Simulation summary

A nanosheet of ordered WSe1.5S0.5 (+0.5% biaxial strain in its plane) was studied in PW91, where its direction-averaged hole mass mh (harmonic mean) equals 0.431 mₑ.

InAlSb2 in P3m1 (-0.5% biaxial strain in the (0001) plane) was studied in PBEsol, where its direction-averaged hole mass mh (harmonic mean) equals 0.087 mₑ, its E(ε) − E(0) equals 0.696 meV per atom and its direction-averaged in-plane stress σip (positive for tension) equals -0.524 GPa.

Within GFN1-xTB (tight binding), beta-Si3N4 in P63/m (+1.6% uniaxial strain along [0001], other dimensions held) is found to have a direction-averaged hole mass mh (harmonic mean) of 1.686 mₑ, an E(ε) − E(0) of 3.323 meV per atom and a uniaxial stress (tension positive) of 5.785 GPa.

Within r2SCAN, MgZnSi2O6 in C2/c (remark: doubtful) is found to have a direction-averaged hole mass mh (harmonic mean) of 4.765 mₑ.

SnSi6Ge7 in R3 (-1.6% biaxial strain in the (0001) plane) was studied in PBEsol, where its direction-averaged hole mass mh (harmonic mean) equals 0.142 mₑ and its direction-averaged in-plane stress σip (positive for tension) equals -3.091 GPa.

Within LDA, NaScF4 in P-6, #174 (+2% biaxial strain in the (11-20) plane) (remark: doubtful) is found to have a direction-averaged hole mass mh (harmonic mean) of 6.186 mₑ.

ScCu2InO4 in C2/m (-3% biaxial strain in the (001) plane) was studied in PBE (remark: doubtful), where its direction-averaged hole mass mh (harmonic mean) equals 2.882 mₑ.

TaSbO5 in I4mm, #107 was studied in PBE (remark: doubtful), where its direction-averaged hole mass mh (harmonic mean) equals 1.549 mₑ.

Within GFN1-xTB (tight binding), WSSe in P3m1, #156 (+1.5% uniaxial strain along [11-20]) is found to have a direction-averaged hole mass mh (harmonic mean) of 0.785 mₑ, an E(ε) − E(0) of 2.236 meV per atom and a uniaxial stress (tension positive) of 2.627 GPa.

defect chalcopyrite HgGa2Se4 in I-4, #82 was studied in WC, where its direction-averaged hole mass mh (harmonic mean) equals 0.251 mₑ.

Within PBE, Zn2HfSnO6 in R3, #146 (-1.5% uniaxial strain along [0001], other dimensions held) is found to have a direction-averaged hole mass mh (harmonic mean) of 3.539 mₑ, an E(ε) − E(0) of 2.166 meV per atom and a uniaxial stress (tension positive) of -3.543 GPa.

Within PBEsol, HfZr3O8 in Cmmm is found to have a direction-averaged hole mass mh (harmonic mean) of 1.944 mₑ.

ordered Sn0.5Si0.5O2 in F-43m, #216 was studied in PBEsol (remark: doubtful), where its direction-averaged hole mass mh (harmonic mean) equals 2.499 mₑ.

SrSe in Fm-3m (+3.6% shear strain between [001] and [110]) was studied in LDA, where its direction-averaged hole mass mh (harmonic mean) equals 0.401 mₑ, its E(ε) − E(0) equals 2.569 meV per atom and its shear stress equals 0.794 GPa.

ordered SnSe1.25S0.75 in P3m1, #156 was studied in vdW-DF-C09, where its direction-averaged hole mass mh (harmonic mean) equals 0.703 mₑ.

Pb2ZrSnO6 in I4mm (on the lattice of Pb2ZrTiO6) was studied in PBEsol, where its direction-averaged hole mass mh (harmonic mean) equals 0.565 mₑ.